First-principles data

With DFT (LDA), we obtain for tetragonal (P42/nmc) ZrO2 with Y on 6.25% of the cation sites and compensating vacancies on 1.56% of the O sites (clamped to the polar phase's (001) plane at -3% biaxial strain, in its own lowest orientation, one quasi-random Zr30Y2O63 cell) (remark: not checked against measurements) a shortest axis of the pseudocubic unit cell of 4.881 Å, an intermediate pseudocubic lattice constant of 5.064 Å and a longest cell edge in the pseudocubic setting of 5.139 Å.
Calculations on non-polar orthorhombic (Pbcn) HfO2 with Al on 12.5% of the cation sites and compensating vacancies on 3.12% of the O sites, with the dopants filling adjacent cation planes in turn, normal to the polar phase's a axis (stress-free, Hf28Al4O62 cell) with DFT (r2SCAN) (remark: not checked against measurements) yield a shortest axis of the pseudocubic unit cell of 4.869 Å, an intermediate pseudocubic lattice constant of 5.174 Å and a longest cell edge in the pseudocubic setting of 5.654 Å.
Calculations on charge-compensated Ga-doped tetragonal Hf$_{0.5}$Zr$_{0.5}$O$_2$ (P42/nmc) with Ga on 6.25% of cation sites and vacancies on 1.56% of O sites (clamped to the polar phase's (111) plane at +3% biaxial strain, in its own lowest orientation, one quasi-random Hf15Zr15Ga2O63 cell) with DFT-PBEsol (remark: not checked against measurements; the tetragonal cell is distorted, and is tetragonal only on average) yield a shortest axis of the pseudocubic unit cell of 5.091 Å, an intermediate pseudocubic lattice constant of 5.104 Å and a longest cell edge in the pseudocubic setting of 5.234 Å.
With DFT (LDA), we obtain for Ce-doped antipolar orthorhombic Pbca ZrO$_2$ with 9.38% of the cation sites occupied by Ce (stress-free, one quasi-random Zr29Ce3O64 cell) a shortest axis of the pseudocubic unit cell of 5.031 Å, an intermediate pseudocubic lattice constant of 5.074 Å and a longest cell edge in the pseudocubic setting of 5.231 Å.
With DFT (LDA), we obtain for tetragonal (P42/nmc) ZrO2 with Sr on 6.25% of the cation sites and compensating vacancies on 3.12% of the O sites (clamped to the polar phase's (111) plane at +2% biaxial strain, in its own lowest orientation, one quasi-random Zr30Sr2O62 cell) (remark: not checked against measurements) a shortest axis of the pseudocubic unit cell of 5.083 Å, an intermediate pseudocubic lattice constant of 5.117 Å and a longest cell edge in the pseudocubic setting of 5.174 Å.
With DFT (LDA), we obtain for antipolar orthorhombic (Pbca) Hf0.5Zr0.5O2 with S on 3.12% of the anion sites (stress-free, one quasi-random Hf16Zr16O62S2 cell) (remark: not checked against measurements) a shortest axis of the pseudocubic unit cell of 4.993 Å, an intermediate pseudocubic lattice constant of 5.038 Å and a longest cell edge in the pseudocubic setting of 5.235 Å.
With DFT-PBEsol, we obtain for charge-compensated Fe-doped tetragonal ZrO$_2$ (P42/nmc) with Fe on 6.25% of cation sites and vacancies on 1.56% of O sites (stress-free, one quasi-random Zr30Fe2O63 cell) (remark: not checked against measurements) a shortest axis of the pseudocubic unit cell of 5.066 Å, an intermediate pseudocubic lattice constant of 5.068 Å and a longest cell edge in the pseudocubic setting of 5.166 Å.
Calculations on lanthanum and tungsten co-doped HfO$_2$, monoclinic P21/c polymorph, 6.25% and 3.12% of cation sites respectively (stress-free, one quasi-random Hf29La2WO64 cell) with r2SCAN+rVV10 (remark: not checked against measurements) yield a shortest axis of the pseudocubic unit cell of 5.128 Å, an intermediate pseudocubic lattice constant of 5.218 Å and a longest cell edge in the pseudocubic setting of 5.284 Å.